Computed values

crystal & system & theory & remark & log10 of the rate constant of the reaction from the adsorbed state in s⁻¹ (250 °C) \\
\hline
amorphous HfO2 with 6.7×10¹⁴ OH/cm² & reaction HfCl4 → HfCl3* + Cl* at a full inhibitor layer of benzoic acid (bound by PhCOOH + OH* → C7H5O2* + H2O; 5.0 per nm²), less one molecule per cell,, 1.19 nm² cell, gas at 10 Pa & transition-state theory on rev-vdW-DF2//r²SCAN+rVV10 & not checked against measurements; from a constrained structure, not a true saddle; one patch of a glass that a learned potential made; the top may be a constrained point on the way into the layer; with estimated vibrations & 3.6 \\
methyl-functionalized amorphous SiO2 (model of SiOCH) with 2.8 Si-CH3/nm² and 1.4 OH/nm² & reaction O-H* + Ru(EtCp)(NC4H4) → O-Ru(NC4H4)* + EtCpH (Ru(EtCp)(NC4H4) = (ethylcyclopentadienyl)(pyrrolyl)ruthenium), 1.45 nm² cell, gas at 10 Pa & transition-state theory on rev-vdW-DF2//r²SCAN+rVV10 & this method missed its lab check on sticking probabilities; a lower path may exist; one patch of a glass that a learned potential made; the slab may have a lower form & -9.5 \\